Within PBEsol ΔSCF on r2SCAN+rVV10 geometries, a surface N atom (bonded to 3 Si; 2.0 Å below the adsorbate-free surface's top heavy atom; N-Si 1.72 to 1.75 Å) beside reacted SiH4 (split into SiH3 (on N) and H (on Si)) on bare (10$\bar{1}$0) face of beta-Si$_3$N$_4$ (coverage 0.76 per nm²) (remark: its lab check passed, but had no case like this; other products may be lower) is found to have a N 1s binding energy (referenced to the vacuum level of the adsorbate-free surface, calibrated to one measured line) of 402.93 eV and a ΔBE(N 1s) vs. the substrate peak of -0.73 eV.

An N atom (in C6H17HfN2O; bonded to 2 C and Hf; one of 2 alike) of the adsorbed product of the step O-Hf(NEtMe)3* + H2O → O-Hf(NEtMe)2(OH)* + HNEtMe (earlier: Hf(NEtMe)4 binds at O-H and loses NEtMe as HNEtMe) on a-HfO$_2$ with OH coverage of 6.7 nm⁻² (coverage 0.84 per nm²) was studied in HSE06 ΔSCF on r2SCAN+rVV10 geometries (remark: its lab check passed, but had no case like this; one small patch, and a learned potential made the glass; the product may have lower forms), where its N 1s binding energy (referenced to the vacuum level of the adsorbate-free surface, calibrated to one measured line) equals 401.74 eV.

Within PBEsol ΔSCF on r2SCAN+rVV10 geometries, a surface N atom (bonded to 5 Ta, and to Si of the adsorbate; 0.6 Å below the adsorbate-free surface's top heavy atom) beside intact adsorbed SiH2(NHtBu)2 on bare cubic TaN(100), distorted (coverage 0.65 per nm²) (remark: its lab check passed, but had no case like this; the thin slab distorts; the surface is metastable, as it has a lower form; the slab is probably too thin, so it may be 0.4 eV off) is found to have a binding energy of the N 1s photoemission line (zero at the Fermi level, calibrated using one measured line) of 398.29 eV and a ΔBE(N 1s) vs. the substrate peak of -0.35 eV.

An N atom (bonded to H, and to Ti of the surface) of intact adsorbed NH on bare, unpassivated (100) TiN (coverage 0.86 per nm²) was studied in PBEsol ΔSCF on r2SCAN+rVV10 geometries (remark: its lab check passed, but had no case like this; a bond of the surface opens), where its binding energy of the N 1s photoemission line (zero at the Fermi level, calibrated using one measured line) equals 396.04 eV and its ΔBE(N 1s) vs. the substrate peak equals -1.39 eV.

Within r2SCAN ΔSCF on r2SCAN+rVV10 geometries, an N atom (in C6H20AlN3; bonded to 2 C and Al) of reacted Al(NMe2)3 (turned into C6H20AlN3 (with H2 from the slab, on O)) on α-quartz SiO2(0001) with 9.7 geminal silanols per nm² (coverage 0.70 per nm²) (remark: its lab check passed, but had no case like this; other products may be lower) is found to have a N 1s binding energy (referenced to the vacuum level of the adsorbate-free surface, calibrated to one measured line) of 403.85 eV.

An N atom (bonded to 3 H, and to Al of the surface; donating 3 H bonds to F) of intact adsorbed NH3 on F/AlN(0001) at θ = 0.75 F per surface Al (coverage 1.00 per nm²) was studied in HSE06 ΔSCF on r2SCAN+rVV10 geometries (remark: its lab check passed, but had no case like this; the slab has an unscreened polarization field; the slab's own field lowers the top's lines by roughly 0.55 eV against the substrate's; a bond of the surface opens), where its N 1s binding energy (referenced to the vacuum level of the adsorbate-free surface, calibrated to one measured line) equals 406.53 eV and its ΔBE(N 1s) vs. the substrate peak equals 3.05 eV.